Calculated properties

crystal; symmetry; system; functional; remark; result; experiment
B2CLuNi2; I4/mmm, tetragonal; -; HSE06; -; volume per atom 10.4 Å3/atom; -
CsCuSe; P2_1/m, monoclinic; -; HSE06; -; volume per atom 37.8 Å3/atom; -
Be2LiNaP2; P-3m1, trigonal; -; PBEsol; -; "lowest ω_opt(Γ) (< 0 if imaginary) 115.4 cm^-1; average lattice thermal conductivity at room temperature 7.591 W/m·K; κL (⊥ c, 300 K) 10.46 W/m·K; lattice thermal conductivity in the c direction at room temperature 1.852 W/m·K; average lattice thermal conductivity of the isotopically pure crystal at room temperature 7.648 W/m·K"; -
Sc2In2AlN5; R3m; -; r2SCAN+D3(BJ); -; hole effective mass (harmonic mean over directions) 0.573 mₑ; -
AuSr2; Pnnm, orthorhombic; (010) plane strained biaxially by +1.2%; r2SCAN; -; lowest ω_opt(Γ) (< 0 if imaginary) 29.71 cm^-1; -
NbPt3; P63/mmc; -; PET-OMat-S (machine-learned potential); -; "VRH shear modulus G 93.43 GPa; VRH Young's modulus 247.8 GPa; single-crystal elastic constant C11 385.0 GPa; single-crystal elastic constant C12 172.9 GPa; single-crystal elastic constant C13 160.2 GPa; single-crystal elastic constant C33 378.7 GPa"; -
RbMgZnBO3Br2; R3; on the lattice of KMgZnBO3Br2; r2SCAN; -; lowest ω_opt(Γ) (< 0 if imaginary) 27.11 cm^-1; -
BaNiO6Ru; P312, trigonal; -; r2SCAN; -; volume per atom 13.9 Å3/atom; -
Pt2RhZn; I-4m2, tetragonal; -; r2SCAN; -; "phonon-induced electrical resistivity parallel to the basal plane at room temperature 54.88 μΩ-cm; c-axis electron-phonon resistivity at room temperature 89.94 μΩ-cm; electron-phonon coupling constant λ 1.153; electronic mean free path ℓ at room temperature 2.176 nm"; -
CdNbNi2; P4/mmm, tetragonal; fixed CdNbPt2 cell; WC; -; electronic density of states near the Fermi level (within about 0.2 eV) 0.804 states/eV per atom; -
trigonal Se; -; -; r2SCAN+D3(BJ); doubtful; κL (⊥ c, 300 K) 0.835 W/m·K; thermal conductivity = 1.31 W/(m K) (gray (trigonal), in the basal plane, 298 K)
Zr2VZn; P4/mmm; -; AM05; -; "electronic density of states near the Fermi level (within about 0.2 eV) 1.400 states/eV per atom; ⟨vF⟩ 2.623 10⁵ m/s"; -